Compound, Space group, System, Functional, Remark, Result
Cl/AlN(10-10) with 2.2 Cl atoms nm⁻² adsorbed on the originally clean surface, -, 0.93 nm² cell, rev-vdW-DF2//r²SCAN+rVV10, -, "E_vac(modified) − E_vac(unmodified), each relative to the potential deep in the slab 1.08 eV"
the gas-phase protolysis Si(CH3)3(N(CH3)2) + PH3 → CH3N(CH3)Si(CH3)2PH2 + CH4, -, -, PW6B95-D3(BJ)//ωB97X-D3(BJ), the same calculation in ωB97M-V missed its lab check on activation energies, ΔH‡(298 K) relative to separated reactants on the singlet surface 252.2 kJ mol⁻¹
the reaction MoCp(CO)2(NO)* + O* → Mo(CO)2(NO)* + cyclo[CH(O)CHCHCHCH]* on Mo(110) precovered with 4.6 O per nm², -, 1.75 nm² cell, RPBE//rev-vdW-DF2, "only an estimate, as no saddle converged; further bonds break past the saddle", "E_TS − E_IS, with the reactants adsorbed separately as the initial state 4.79 eV"
Ga3AlP4, P-43m, "interstitial O, an ordered alloy, with the pure elements as reservoirs", r²SCAN with HSE06 band edges, a lower state may be missing; not checked against measurements, defect formation energy E^f for a mid-gap Fermi level -1.81 eV; favoured charge state with the Fermi energy at the middle of the band gap 0.00 e
dissociation of adsorbed N2H4 into adsorbed NH2NH and H on NH-precovered Ir(211) (9.1 NH per nm²), -, 1.09 nm² cell, RPBE//rev-vdW-DF2, "not checked against measurements; the layer rearranges into a higher form than its reference, and a lower one may exist", "energy change of the surface reaction, each species adsorbed on its own 0.42 eV"
ordered AlSb0.5As0.5, P-4m2, "barium substituting for aluminum, an ordered alloy", DD-RSH-CAM, -, "distance between Ba and its nearest neighbor Sb in the +1 charge state 3.13 angstrom; Ba off-site displacement, q = +1 1.12 angstrom; distance between Ba and its nearest neighbor As in the 0 charge state 3.02 angstrom; Ba off-site displacement, q = 0 0.82 angstrom; distance between Ba and its nearest neighbor As in the -1 charge state 3.01 angstrom; Ba off-site displacement, q = -1 0.90 angstrom"
gas-phase ligand exchange via proton transfer In(CH3)3 + (CH3)2NNH2 → In(CH3N(CH3)NH)(CH3)2 + CH4, -, -, ωB97X-D3(BJ), -, "ΔS‡(298 K, 1 bar) relative to separated reactants on the singlet surface -185.7 J/(mol K); ZPE contribution to ΔH‡ relative to the separated reactants on the singlet surface -7.6 kJ mol⁻¹"
Mn diffusion in bulk fcc Rh, -, -, GGA-PBEsol, the same calculation in r2SCAN missed its lab check, E_m of the Mn–vacancy complex on Rh sites 1.88 eV